Pt5PdTi2 (Pbam, #55); r2SCAN meta-GGA; mean Bader atomic volume of titanium 8.9 Å³; mean Bader atomic volume of palladium 15.1 Å³; mean Bader atomic volume of platinum 17.4 Å³
UFeBa3S6 (R-3c, #167); HSE06 hybrid DFT; theoretical band gap Eg 2.28 eV
VPt7 (I4/mmm); r2SCAN meta-GGA; local magnetic moment on V 1.41 μ_B
NiNb4Si (P4/mcc, #124); r2SCAN meta-GGA; resistivity × MFP, worst axis 22.0 ×10⁻¹⁶ Ω m²
TiFeO4 (I-4m2, #119); r2SCAN+U; DOS at the Fermi level 0.058 per eV per atom
C6H11NO3 (P21, #4); r2SCAN+rVV10; formation enthalpy -0.41 eV per atom
RaZnCO3F2 (P63/m, #176); r2SCAN meta-GGA; mh* (ab plane) 46 m_e; c-axis hole mass mh,c 26 m_e
K2BiCO7P (P21/m, #11); r2SCAN meta-GGA; electron density-of-states effective mass 3.6 m_e; electron effective density of states (Nc) at 300 K 1.7e+20 per cm³; energy separation between the two lowest conduction bands 0.00 eV; hole effective mass mp* 1.5 m_e; effective hole mass for density of states calculations 7.2 m_e; 300 K effective density of valence-band states NV 4.8e+20 per cm³
Pd4Sc5Ge6 (Immm, #71); r2SCAN meta-GGA; ħω_p (intraband, unscreened) 2.18 eV; minimum unscreened ħω_p over polarizations 1.67 eV; energy of the lowest-lying plasmon 16.52 eV; solar absorptance αs (opaque) 50 %; luminous transmittance T_lum for a 10 nm thin film 21 %; bandwidth of hyperbolic dispersion 0.00 eV
Pt12Mg3Sb (P4/mmm, #123); r2SCAN meta-GGA; reflectivity (450 nm) 60 %; reflectivity (550 nm) 63 %; reflectivity (633 nm) 65 %; reflectivity (650 nm) 65 %
GaTa2C (R3m, #160); r2SCAN meta-GGA (remark: metallic, and in good metals electrons carry most of the heat); electron thermal conductivity ke at 300 K (WF law) 46 W m-1 K-1; K/G 1.71; longitudinal sound velocity 5.39 km/s; transverse sound velocity 3.09 km/s; Debye sound velocity vD 3.43 km/s; ΘD 422 K; κ_min 1.1 W m-1 K-1
Zr2CSe (R3m, #160); r2SCAN meta-GGA; Zr–C nearest-neighbor distance 2.30 Å; Zr–Se nearest-neighbor distance 2.79 Å
BaMgSnAs2 (Cmc21); r2SCAN+rVV10; magnitude of CQ(Mg) 2.06 MHz; highest nuclear quadrupole resonance frequency of magnesium 0.610 MHz; Vzz(Sn) -15.5 ×10²¹ V/m²; EFG asymmetry parameter η at the Sn site 0.26
CaFeTeO6 (P312); r2SCAN+U; mh* (ab plane) 3.2 m_e; c-axis hole mass mh,c 11 m_e
KCuAl2Cl8 (R-3); r2SCAN+rVV10; average electron effective mass 0.45 m_e
Pt2BaS4 (P21/m, #11); r2SCAN meta-GGA; volume 22.6 Å3/atom